corundum-type In2O3 [R-3c], Zn substituting for In, 1 in 12 by PBEsol0 -> computed electronic gap between occupied and empty levels 0.000 eV, total magnetization of the cell 1 Bohr magnetons, maximum atom-resolved spin moment 0.168 Bohr magnetons
Ga2AlN3 [P63mc], Vac_Ga^× defect (site 2 of 2), 48-atom simulation cell by HSE06+D3(BJ) -> computed electronic gap between occupied and empty levels 1.188 eV, total magnetization of the cell 3 Bohr magnetons, maximum atom-resolved spin moment 0.583 Bohr magnetons
ordered Cd0.5Hg0.5S0.5Se0.5 [R3m], As_Se defect, 25% As doping by rev-vdW-DF2 -> computed electronic gap between occupied and empty levels 0.000 eV
In6PAs4Sb [R3], Si_As defect (site 2 of 2), site fraction 1/8 by DFT-PBE -> computed electronic gap between occupied and empty levels 0.000 eV
ordered Ca3Sn0.5Ge0.5O [Fm-3m], P_Ge defect, site fraction 1/4 by DFT-PBEsol -> computed electronic gap between occupied and empty levels 0.000 eV
MgCd2Zn3O6 [P3m1], Al_Cd defect (site 2 of 2), site fraction 1/6 by vdW-DF-C09 -> computed electronic gap between occupied and empty levels 0.000 eV
GaInO3 [R3c], Pb_In defect, 12.5% Pb doping by DFT-PBE -> computed electronic gap between occupied and empty levels 0.000 eV
Cs2Te5 [Cmcm] by DFT-PBEsol -> computed electronic gap between occupied and empty levels 0.115 eV
ordered In0.5Ga0.5As0.75Sb0.25 [Amm2], Pb_In defect, 25% Pb doping by DFT-r2SCAN -> computed electronic gap between occupied and empty levels 0.000 eV
magnesite (magnesium carbonate) [R-3c], C_i^× defect, 30-atom simulation cell by HSE06@PBE -> computed electronic gap between occupied and empty levels 3.777 eV
ordered Si0.5Sn0.5 [Imm2], biaxially strained by -1.2% in the (001) plane by RPBE -> computed electronic gap between occupied and empty levels 0.031 eV
NbVO5 [Cc], Va_O^× defect (site 1 of 5), 28-atom simulation cell by DFT-PBE -> computed electronic gap between occupied and empty levels 0.039 eV